Simulation summary

Within OFR2, IrRh2Ni2Al5 [R3m] is found to have an average DOS within approximately ±0.4 eV of the Fermi level of 0.416 states/eV per atom.
An ultrathin sheet of CdI2 [P-3m1, #164] (3 layers thick) was studied in rVV10, where its conduction-band effective mass equals 0.44 m_e.
Within r2SCAN meta-GGA, MgMnSTe [Pmc21] is found to have an average volume per atom of 27.1 Å³ per atom.
Within r2SCAN meta-GGA, the InAlP2 (110) surface [I-42d, #122] (thickness t = 4.0 Å) is found to have a conduction band minimum below the vacuum level of 3.60 eV.
Within r2SCAN meta-GGA, a neutral Sc-on-V antisite in ScVCr2O6 [R3] (40-atom cell, from the pure elements) (remark: doubtful) is found to have an energy of formation of -3.10 eV.
NiPt3Cu12 [Im-3m, #229] was studied in DFT (PBEsol), where its average volume per atom equals 12.0 Å³ per atom.
Within r2SCAN+D3(BJ), Ta2MoWS3Se5 [Cm, #8] is found to have an average volume per atom of 20.4 Å³ per atom.
Within rev-vdW-DF2, Sn4PtS5Se5 [Cm, #8] is found to have a computed direct band gap of 0.598 eV.
The (101) surface of Zr5Ru4Ni [P4/mmm] (9.5 Å film) was studied in HISS (remark: doubtful), where its average DOS within approximately ±0.2 eV of the Fermi level equals 0.465 states/eV per atom.
A neutral Ta vacancy (VTa) in Ti3TaRu4 [P4/mmm, #123] (relative to the pure elements, supercell of 32 atoms) was studied in DFT (PBEsol), where its energy of formation equals 2.10 eV.
Within SOGGA11, Mg2SbPO6 [Cmcm, #63] is found to have an enthalpy of formation of -1.99 eV atom⁻¹.
The (010) surface of Cs2PdTe2 [Immm] (8.2 Å film) was studied in HSE06 hybrid DFT, where its conduction band minimum below the vacuum level equals 2.50 eV.
Within BEEF-vdW, the (0001) surface of RuIr2Co2 [R-3m] (10.5 Å film) (remark: doubtful) is found to have an E_vac − E_F of 5.63 eV.
Within HSEsol, Pt5SbSi [P4/mmm, #123] is found to have an average volume per atom of 15.6 Å³ per atom.
Within r2SCAN meta-GGA, a neutral C interstitial in HfZr3NbN5 [I4mm] (50-atom cell) is found to have a maximum atomic displacement in the host lattice of 0.274 Å.
the GdNi4As2 (100) surface [P4_2/mnm, #136] (thickness t = 7.2 Å) was studied in DFT (PBEsol), where its surface energy σ equals 1.81 J/m².
A (110) film of Bi3SbS6 (about 8 Å thick (on the ordered crystal's own axes), with Se for the outermost S) was studied in HSE06 hybrid DFT, where its computed direct band gap equals 1.202 eV.
Rb2OsCl4Br2 [I4/mmm, #139] was studied in SevenNet-l3i5 (machine-learned potential), where its elastic stiffness c44 equals 4.99 GPa, its Poisson's ratio (Voigt–Reuss–Hill average) equals 0.324, its polycrystalline longitudinal elastic wave velocity v_l equals 1.969 km/s, its v_t (polycrystal) equals 1.006 km/s and its θ_D^el equals 106.0 K.
The (100) surface of PrB4 [P4/mbm] (3.6 Å film) was studied in MACE-MPA-0 (machine-learned potential), where its surface energy σ equals 1.75 J/m².
Within r2SCAN meta-GGA, V2MoWPd8 [I4/mmm, #139] is found to have a computed bandgap of 0.00 eV.
the Cs2MnF2Cl4 (100) surface [I4/mmm, #139] (thickness t = 3.4 Å) was studied in DFT (PBEsol), where its maximum site-projected spin moment equals 2.521 Bohr magnetons.
the CoPt2Ni (110) surface [Pmm2, #25] (thickness t = 8.6 Å) was studied in DFT-LDA, where its total magnetic moment per atom equals 0.84 Bohr magnetons per atom.
Within HSE06 hybrid DFT, AlInSb2 [Amm2] is found to have a computed bandgap of 0.00 eV.
A neutral In vacancy (VIn) (8-fold site) in Mg2RhIn3 [Pmma, #51] (relative to the pure elements, supercell of 24 atoms) was studied in r2SCAN meta-GGA (remark: doubtful), where its energy of formation equals 1.88 eV.